formula & space group & system & method & density of states N(E) averaged over approximately E_F ± 0.2 eV [states/eV per atom] \\
\hline
(1 0 0)-oriented AgPdSrAs₂ surface & P4/nmm, #129 & 4.4-Å-thick slab & r2SCAN+D3(BJ)-ATM & 0.430 \\